DFT results

Task: estimate the B3LYP result for Cd2STe [P3m1] (+4.5% biaxial strain in the (0001) plane, other dimensions held).
Answer: calculated energy band gap 1.25 eV

Experiment gives SnO (P4/nmm) a band gap of 0.7 eV (indirect, optical absorption).
Task: estimate the HSE06@PBE result for SnO [Pmn2₁, #31].
Answer: calculated energy band gap 2.00 eV